Crystal	Case	Method	Remark	Isotropic ²⁷Al HFCC [MHz]	Axial hyperfine coupling constant b of ²⁷Al with A∥ = a + 2b [MHz]
sapphire (alumina)	phosphorus at the aluminum position (P_Al), charge -3, spin 1/2, about C1 symmetry, nucleus: Al with 6 O at 1.83 to 1.98 Å, 4.49 Å from the atom with the most spin	PBEsol on HSE06 geometries	this charge is never the stable one; the isotropic part lacks core polarization	25.9	1.30